Computed values

DFT (r2SCAN) gives a neutral N vacancy in Be7C2N2 [P-4m2] (N-rich) a defect formation energy of 5.5 eV. DFT (r2SCAN) gives a neutral Hf vacancy in Hf2Sn [C2/m] (Hf-rich) a defect formation energy of 1.3 eV. DFT (r2SCAN) gives a neutral Ta vacancy in Ta3Ru8Al5 [I4/mmm] (Ta-rich) a defect formation energy of 5.4 eV. r2SCAN+rVV10 gives the neutral point defect V_Cd in ordered CdTe0.8S0.2 [R3m, no. 160] (Cd-rich regime) a defect formation energy of 2.4 eV.